First-principles data

PET-MAD-S 1.6 (machine-learned potential) run on Mo4MgGeC2 [P-6m2, No. 187] finished: energy of formation = -0.03 eV per atom
r²SCAN run on HfAg [P21/m, No. 11] finished: mean distance from the Ag site to its 9 nearest neighbours = 2.929 Å
PET-MAD-S 1.6 (machine-learned potential) run on Hf3TaC4 [P4/mmm, No. 123] finished: bulk modulus = 229 GPa
PET-OMat-S (machine-learned potential) run on Ru2Ni3Ag [P4/mmm, No. 123] finished: shear modulus (Hill average) = 83.16 GPa, Young's modulus (Hill average) = 217.3 GPa, elastic constant C11 = 328.9 GPa, elastic constant C12 = 111.2 GPa, elastic constant C13 = 146.7 GPa, elastic constant C33 = 231.6 GPa
HSE run on brownmillerite Ca2Co2O5 [Ima2, No. 46] (remark: not the ground state) finished: net moment = 0.67 μB per atom
GGA-PBEsol run on A15 vanadium-gallium [Pm-3n, No. 223], [110]–[001] shear strain: +3.6% (remark: without LO-TO splitting) finished: top optical phonon = 268 cm⁻¹
r2SCAN+SOC run on Ti3NbRu4 [Pmmm] finished: volume = 14.8 Å³ per atom
r2SCAN+D3(BJ) run on ScGaAl2O6 [R3m, No. 160] finished: hole mass (harmonic mean over directions) = 0.967 m_e
GGA-PBEsol run on Ba4PIBr4 [Cm, No. 8] finished: calculated band gap = 1.52 eV
PET-OMat-S (machine-learned potential) run on FeMo5Ge2 [P-4m2] finished: energy of formation = -0.06 eV per atom
MACE-MPA-0+D3(BJ) (machine-learned potential) run on RbNa2P [Fm-3m, No. 225] finished: energy of formation = -0.30 eV per atom
GGA-PBEsol run on Ag4ICl3 [Pm-3m, No. 221] finished: transverse speed of sound in a polycrystal = 1.283 km/s, elastic Debye temperature = 154.4 K